Computed values

single gas-phase pair of neutral Zr and Ba atoms, lowest-energy state found, classical scattering from the repulsive branch, as a function of c.m. collision energy by scalar-relativistic ωB97M-V (remark: not checked against measurements) -> momentum-transfer cross section at 100 eV 5.79 Å², momentum-transfer cross section at 300 eV 3.62 Å², momentum-transfer cross section at 1000 eV 1.94 Å², momentum-transfer cross section at 3000 eV 1.04 Å²
single gas-phase pair of neutral P and Y atoms, lowest-energy state found, classical scattering from the repulsive branch, as a function of c.m. collision energy by scalar-relativistic Hartree-Fock (remark: not checked against measurements) -> momentum-transfer cross section at 100 eV 4.06 Å², momentum-transfer cross section at 300 eV 2.38 Å², momentum-transfer cross section at 1000 eV 1.12 Å², momentum-transfer cross section at 3000 eV 0.530 Å²
an isolated pair of neutral Ga and Bi atoms, lowest electronic state found, classical scattering by the repulsive part of the potential, by centre-of-mass energy by scalar-relativistic CCSD(T) (remark: not checked against measurements) -> momentum-transfer cross section at 100 eV 4.85 Å², momentum-transfer cross section at 300 eV 3.18 Å²
single gas-phase pair of neutral Rb and Bi atoms, lowest-energy state found, classical scattering from the repulsive branch, as a function of c.m. collision energy by scalar-relativistic Hartree-Fock (remark: not checked against measurements) -> momentum-transfer cross section at 100 eV 6.00 Å², momentum-transfer cross section at 300 eV 3.69 Å², momentum-transfer cross section at 1000 eV 2.06 Å², momentum-transfer cross section at 3000 eV 1.12 Å²
single gas-phase pair of neutral K and V atoms, lowest-energy state found, classical scattering from the repulsive branch, as a function of c.m. collision energy by scalar-relativistic MP2 (remark: not checked against measurements; less sure, as one determinant describes the pair poorly) -> momentum-transfer cross section at 100 eV 3.32 Å², momentum-transfer cross section at 300 eV 1.90 Å², momentum-transfer cross section at 1000 eV 0.956 Å², momentum-transfer cross section at 3000 eV 0.441 Å²
an isolated pair of neutral P and S atoms, lowest electronic state found, classical scattering by the repulsive part of the potential, by centre-of-mass energy by scalar-relativistic ωB97M-V (remark: not checked against measurements) -> momentum-transfer cross section at 100 eV 3.12 Å², momentum-transfer cross section at 300 eV 1.68 Å², momentum-transfer cross section at 1000 eV 0.749 Å², momentum-transfer cross section at 3000 eV 0.312 Å²
an isolated pair of neutral Ga and Rh atoms, lowest electronic state found, classical scattering by the repulsive part of the potential, by centre-of-mass energy by scalar-relativistic PBE0 (remark: not checked against measurements) -> momentum-transfer cross section at 100 eV 4.26 Å², momentum-transfer cross section at 300 eV 2.70 Å², momentum-transfer cross section at 1000 eV 1.47 Å², momentum-transfer cross section at 3000 eV 0.797 Å²
an isolated pair of neutral Ag and Hf atoms, lowest electronic state found, classical scattering by the repulsive part of the potential, by centre-of-mass energy by scalar-relativistic PBE0 (remark: not checked against measurements) -> momentum-transfer cross section at 100 eV 5.03 Å², momentum-transfer cross section at 300 eV 3.31 Å², momentum-transfer cross section at 1000 eV 1.95 Å², momentum-transfer cross section at 3000 eV 1.11 Å²
single gas-phase pair of neutral Mo and W atoms, lowest-energy state found, classical scattering from the repulsive branch, as a function of c.m. collision energy by scalar-relativistic PBE0 (remark: not checked against measurements) -> momentum-transfer cross section at 100 eV 4.63 Å², momentum-transfer cross section at 300 eV 3.18 Å², momentum-transfer cross section at 1000 eV 1.90 Å², momentum-transfer cross section at 3000 eV 1.07 Å²
single gas-phase pair of neutral Ne and Sn atoms, lowest-energy state found, classical scattering from the repulsive branch, as a function of c.m. collision energy by scalar-relativistic MP2 (remark: not checked against measurements) -> momentum-transfer cross section at 100 eV 3.45 Å², momentum-transfer cross section at 300 eV 2.07 Å², momentum-transfer cross section at 1000 eV 1.01 Å², momentum-transfer cross section at 3000 eV 0.473 Å²
single gas-phase pair of neutral Rb and Sr atoms, lowest-energy state found, classical scattering from the repulsive branch, as a function of c.m. collision energy by scalar-relativistic r2SCAN (remark: not checked against measurements) -> momentum-transfer cross section at 100 eV 5.33 Å², momentum-transfer cross section at 300 eV 3.11 Å², momentum-transfer cross section at 1000 eV 1.57 Å², momentum-transfer cross section at 3000 eV 0.822 Å²
an isolated pair of neutral Na and V atoms, lowest electronic state found, classical scattering by the repulsive part of the potential, by centre-of-mass energy by scalar-relativistic MP2 (remark: not checked against measurements; less sure, as one determinant describes the pair poorly) -> momentum-transfer cross section at 100 eV 2.85 Å², momentum-transfer cross section at 300 eV 1.49 Å², momentum-transfer cross section at 1000 eV 0.688 Å², momentum-transfer cross section at 3000 eV 0.306 Å²
an isolated pair of neutral Na and Lu atoms, lowest electronic state found, classical scattering by the repulsive part of the potential, by centre-of-mass energy by scalar-relativistic r2SCAN (remark: not checked against measurements) -> momentum-transfer cross section at 100 eV 3.56 Å², momentum-transfer cross section at 300 eV 2.05 Å², momentum-transfer cross section at 1000 eV 1.06 Å², momentum-transfer cross section at 3000 eV 0.530 Å²
single gas-phase pair of neutral As and Zr atoms, lowest-energy state found, classical scattering from the repulsive branch, as a function of c.m. collision energy by scalar-relativistic MP2 (remark: not checked against measurements) -> momentum-transfer cross section at 100 eV 4.52 Å², momentum-transfer cross section at 300 eV 2.78 Å², momentum-transfer cross section at 1000 eV 1.47 Å², momentum-transfer cross section at 3000 eV 0.790 Å²
single gas-phase pair of neutral Al and As atoms, lowest-energy state found, classical scattering from the repulsive branch, as a function of c.m. collision energy by scalar-relativistic ωB97M-V (remark: not checked against measurements) -> momentum-transfer cross section at 100 eV 3.16 Å², momentum-transfer cross section at 300 eV 1.83 Å², momentum-transfer cross section at 1000 eV 0.926 Å², momentum-transfer cross section at 3000 eV 0.426 Å²
single gas-phase pair of neutral Ba and Lu atoms, lowest-energy state found, classical scattering from the repulsive branch, as a function of c.m. collision energy by scalar-relativistic ωB97M-V (remark: not checked against measurements) -> momentum-transfer cross section at 100 eV 5.87 Å², momentum-transfer cross section at 300 eV 3.71 Å², momentum-transfer cross section at 1000 eV 2.10 Å², momentum-transfer cross section at 3000 eV 1.18 Å²
single gas-phase pair of neutral Te and Bi atoms, lowest-energy state found, classical scattering from the repulsive branch, as a function of c.m. collision energy by scalar-relativistic CCSD(T) (remark: not checked against measurements) -> momentum-transfer cross section at 100 eV 6.26 Å², momentum-transfer cross section at 300 eV 4.09 Å²
single gas-phase pair of neutral Al and Ta atoms, lowest-energy state found, classical scattering from the repulsive branch, as a function of c.m. collision energy by scalar-relativistic MP2 (remark: not checked against measurements; less sure, as one determinant describes the pair poorly) -> momentum-transfer cross section at 100 eV 3.88 Å², momentum-transfer cross section at 300 eV 2.33 Å²
an isolated pair of neutral H and Bi atoms, lowest electronic state found, classical scattering by the repulsive part of the potential, by centre-of-mass energy by scalar-relativistic LDA (remark: not checked against measurements) -> momentum-transfer cross section at 100 eV 1.33 Å², momentum-transfer cross section at 300 eV 0.646 Å², momentum-transfer cross section at 1000 eV 0.250 Å², momentum-transfer cross section at 3000 eV 0.0907 Å²
single gas-phase pair of neutral Cu and Pt atoms, lowest-energy state found, classical scattering from the repulsive branch, as a function of c.m. collision energy by scalar-relativistic ωB97M-V (remark: not checked against measurements) -> momentum-transfer cross section at 100 eV 4.38 Å², momentum-transfer cross section at 300 eV 2.84 Å², momentum-transfer cross section at 1000 eV 1.63 Å², momentum-transfer cross section at 3000 eV 0.923 Å²
single gas-phase pair of neutral Pb and Bi atoms, lowest-energy state found, classical scattering from the repulsive branch, as a function of c.m. collision energy by scalar-relativistic r2SCAN (remark: not checked against measurements) -> momentum-transfer cross section at 100 eV 6.45 Å², momentum-transfer cross section at 300 eV 4.33 Å², momentum-transfer cross section at 1000 eV 2.59 Å², momentum-transfer cross section at 3000 eV 1.48 Å²
single gas-phase pair of neutral S and V atoms, lowest-energy state found, classical scattering from the repulsive branch, as a function of c.m. collision energy by scalar-relativistic CCSD(T) (remark: not checked against measurements; less sure, as one determinant describes the pair poorly) -> momentum-transfer cross section at 100 eV 3.12 Å², momentum-transfer cross section at 300 eV 1.88 Å², momentum-transfer cross section at 1000 eV 0.892 Å², momentum-transfer cross section at 3000 eV 0.398 Å²
single gas-phase pair of neutral Zr and Os atoms, lowest-energy state found, classical scattering from the repulsive branch, as a function of c.m. collision energy by scalar-relativistic LDA (remark: not checked against measurements) -> momentum-transfer cross section at 100 eV 4.64 Å², momentum-transfer cross section at 300 eV 3.20 Å², momentum-transfer cross section at 1000 eV 1.91 Å², momentum-transfer cross section at 3000 eV 1.07 Å²
single gas-phase pair of neutral Na and Ni atoms, lowest-energy state found, classical scattering from the repulsive branch, as a function of c.m. collision energy by scalar-relativistic LDA (remark: not checked against measurements) -> momentum-transfer cross section at 100 eV 2.63 Å², momentum-transfer cross section at 300 eV 1.53 Å², momentum-transfer cross section at 1000 eV 0.726 Å², momentum-transfer cross section at 3000 eV 0.336 Å²